Simulation summary

AlB3C3 in Pnma, compare: mixture | BEEF-vdW against the same mixture relaxed again | formation energy from competing phases (BEEF-vdW) 80 meV per atom
ZnNi2O4 in I41/amd | r²SCAN+U | bulk modulus 182 GPa
MnIrAl2 in P4/mmm, (1 1 0) face | DFT (r2SCAN) | vacuum work function 4.70 eV
MgB2C6 in P21/c | diffusion Monte Carlo on cohesion (with LDA's fixed nodes) | DMC cohesive energy 6.59 eV/atom
LiCa2Mn2Si5O14(OH) in P-1 | r²SCAN+U | modulus of rigidity 54 GPa | E-modulus 137 GPa
CoRu2S6 in P-3 | r²SCAN+rVV10 | formation energy per atom -0.65 eV/atom
Mn2Fe2AlB4 in Immm | DFT (PBEsol) | mean atomic volume 8.5 Å^3/atom
aluminum orthophosphate in P21/c | DFT (r2SCAN) | calculated VBM–CBM gap 6.32 eV; vs measured: AlPO4 (phase not stated): optical gap 8.1 eV
CdGaAsS in R3m | DFT (r2SCAN) | modulus of rigidity 31 GPa | E-modulus 80 GPa
Mn2Fe3Ge3 in Cmcm, double counting: fixed, bands: r2scan, kelvin: 600 | r²SCAN+DMFT at 600 K with a fixed double counting | spectral weight on magnetic ions normalised to the total at the poorer edge of the DMFT energy gap, assigned 0 if there is no gap or a broad band sets it 0.00 % | DMFT average long-lived local moment per Mn atom 2.95 μ_B
Cd2BiBr in Pna21 | r²SCAN+rVV10 | ρ 6.12 g/cm3 | formation energy with respect to competing phases 133 meV per atom | cohesive energy of the solid 1.93 eV/atom
K4LiSn2N3 in I4/mmm | DFT (r2SCAN) | maximum atomic magnetic moment μ_max 0.29 μ_B | net magnetization 0.00 T | spin polarization ratio at the Fermi energy (absolute value) 0.00 % | energetic preference for ferromagnetism over the lowest-lying alternative ordering -8 meV per magnetic atom
ZnSnWSe5 in C2 | r²SCAN+rVV10 | ρ 6.71 g/cm3 | formation energy with respect to competing phases 63 meV per atom | cohesive energy of the solid 3.92 eV/atom
NO2 in Pnma, (010) surface | r²SCAN+rVV10 (remark: perhaps lowered by a distortion) | surface energy σ 0.19 J/m^2
Mo3C2P in P-6m2 | DFT (r2SCAN) | bulk modulus 310 GPa
rock-salt scandium mononitride | DFT (r2SCAN) | modulus of rigidity 169 GPa | E-modulus 401 GPa
Ga2IrO5 in C2/m | DFT (r2SCAN) | total magnetic moment per atom 0.00 μB/atom
ordered Hf0.5Zr0.5O2 in Cmmm | r²SCAN+rVV10 | mean atomic volume 12.6 Å^3/atom
Zr4MnSi in P4/mcc | DFT (r2SCAN) | mean atomic volume 19.9 Å^3/atom
ZrSn2Se6 in P-31m | r²SCAN+rVV10 | total magnetic moment per atom 0.00 μB/atom
Fe2O3 in Ia-3, (111) surface | r²SCAN+U | surface energy σ 0.98 J/m^2; vs measured: Fe2O3 (R-3c): mean surface energy 1.35 J/m² (300 K)
Mn6PbSn in P-6m2 | DFT (r2SCAN) | mean atomic volume 17.4 Å^3/atom
NaCaSb in Pnma | DFT (r2SCAN) | bulk modulus 23 GPa
TaB6 in P-3m1 | DFT (r2SCAN) | ρ 7.03 g/cm3 | formation energy with respect to competing phases 162 meV per atom | cohesive energy of the solid 6.63 eV/atom | Fermi-level density of states 0.17 per eV per atom
BeSnBi2 in P3m1 | r²SCAN+rVV10 | mean atomic volume 28.6 Å^3/atom
Ni3GeO5 in P21/c | r²SCAN+U | maximum atomic magnetic moment μ_max 1.68 μ_B | net magnetization 0.00 T | energetic preference for ferromagnetism over the lowest-lying alternative ordering -44 meV per magnetic atom
GaCrGeS5 in Cmc21 | r²SCAN+rVV10 | formation energy per atom -0.70 eV/atom
Cu3PdO4 in Pmmm | r²SCAN+U | formation energy per atom -0.77 eV/atom
As2Te3 in P21/c, no spin | r²SCAN+rVV10 | ρ 5.73 g/cm3 | cohesive energy of the solid 2.71 eV/atom; vs measured: As2Te3 (C2/m): cohesive energy 2.64 eV per atom (heats of formation); As2Te3 (P21/c): density 6.1 g/cm³
FeGaAl in I4mm | DFT (r2SCAN) | mean atomic volume 12.9 Å^3/atom
Co2NiCu6 in P-3m1 | DFT (r2SCAN) | modulus of rigidity 65 GPa | E-modulus 175 GPa
CuNi2S4 in Fd-3m | DFT (r2SCAN) | maximum atomic magnetic moment μ_max 0.51 μ_B | net magnetization 0.11 T | spin polarization ratio at the Fermi energy (absolute value) 91 % | energetic preference for ferromagnetism over the lowest-lying alternative ordering 17 meV per magnetic atom